At the BEEF-vdW level, Ti$_{Bi}$ in LaBiAl$_{2}$O$_{6}$ (lanthanum bismuth aluminum oxide) [Imm2, #44] (site fraction 1/4) shows a substitutional energy of -2.61 eV.

At the MACE-MPA-0 (machine-learned potential) level, Al$_{Si}$ (site 6 of 14) in ordered Ge$_{0.125}$Si$_{0.875}$ [P1, #1] (site fraction 1/28) shows a substitutional energy of 0.41 eV.

According to MS0, B$_{O}$ in Zr$_{3}$O (zirconium oxide) [R$\bar{3}$c, #167] (site fraction 1/8) (remark: doubtful: it includes the strain energy of another functional's geometry) has a substitutional energy of 5.49 eV.

At the OFR2 level, S substituting for N (site 1 of 2) in In4N2PAs [P1] (1 in 8) (remark: doubtful: it includes the strain energy of another functional's geometry) shows a substitutional energy of -1.97 eV.